Simulation summary

RPBE gives P substituting for Al at the Σ9 (221)[1-10] symmetric tilt grain boundary in CsCl-type RuAl (one solute atom per 0.80 nm²) (remark: not checked against measurements) an energy change on moving the solute from a substitutional site in bulk RuAl to the most stable segregation site of -0.62 eV.